Q: What does DFT (r2SCAN) give for B4 Co1 Ta1 in P6/mmm?
A: The computed energy band gap is 0.0 eV.

Task: estimate the r2SCAN+U+rVV10 result for Cu(NH3)2Cl2 in Cmcm.
Answer: computed energy band gap 1.9 eV

Q: What does hybrid DFT (HSE06) give for Ca1 Ce1 Cl6 In1 in P-31c?
A: The computed energy band gap is 4.4 eV.

Task: estimate the hybrid DFT (HSE06) result for As2 Ir1 La1 Pd1 in P4/nmm.
Answer: computed energy band gap 0.0 eV

Experiment gives O5 Ta2 (phase not stated) a band gap of 4.1 eV (approximate value).
Q: What does GW (G0W0 from r2SCAN) give for O5 Ta2 in Cmcm?
A: The computed energy band gap is 5.2 eV.

Task: estimate the hybrid DFT (HSE06) result for CaNbVO6 in P-31c.
Answer: computed energy band gap 3.6 eV

Q: What does hybrid DFT (HSE06) give for As1 Li1 O3 in C2/c?
A: The computed energy band gap is 5.3 eV.

Task: estimate the hybrid DFT (HSE06) result for (H3O)Cl·5H2O in Pbcm.
Answer: computed energy band gap 6.8 eV

Task: estimate the DFT (r2SCAN) result for Zr2MoGe2 in P4/mbm.
Answer: computed energy band gap 0.0 eV

Task: estimate the hybrid DFT (HSE06) result for defect chalcopyrite HgAl2Te4.
Answer: computed energy band gap 2.0 eV

Q: What does hybrid DFT (HSE06) give for Se8 V1 Zr3 in C2/m?
A: The computed energy band gap is 0.0 eV.

Task: estimate the hybrid DFT (HSE06) result for CsMnP2S7 in C2.
Answer: computed energy band gap 0.4 eV

Q: What does hybrid DFT (HSE06) give for Cs2VI5Cl in Cm?
A: The computed energy band gap is 0.2 eV.

Task: estimate the GW (G0W0 from r2SCAN) result for Ba1 Ge4 N7 Y1 in P63mc.
Answer: computed energy band gap 3.1 eV

Q: What does DFT (r2SCAN) give for Cu2 Ho1 In1 in Fm-3m (remark: 4f levels left out)?
A: The computed energy band gap is 0.0 eV.

Task: estimate the r2SCAN+rVV10 result for C2HO2Cl3 in P21/c.
Answer: computed energy band gap 4.9 eV

Q: What does DFT (r2SCAN) give for Ca4MnTa3N8 in R-3m?
A: The computed energy band gap is 0.0 eV.

Task: estimate the DFT (r2SCAN) result for Al8 Au4 La1 Si1 in I4/mmm.
Answer: computed energy band gap 0.0 eV

Task: estimate the hybrid DFT (HSE06) result for LaCuTeSe in P21/c.
Answer: computed energy band gap 1.0 eV

Task: estimate the hybrid DFT (HSE06) result for Bi1 Ca1 Ce1 in I4/mmm.
Answer: computed energy band gap 0.0 eV

Q: What does hybrid DFT (HSE06) give for Ag3 F6 Ge1 in Pnnm?
A: The computed energy band gap is 0.0 eV.

Task: estimate the hybrid DFT (HSE06) result for Cl6 Li1 Nb1 Rb1 in P-31c.
Answer: computed energy band gap 1.7 eV

Task: estimate the hybrid DFT (HSE06) result for LaMg3P3 in P63/mmc.
Answer: computed energy band gap 1.4 eV

Q: What does hybrid DFT (HSE06) give for C12H9ClN2O2Ru in P-1?
A: The computed energy band gap is 3.5 eV.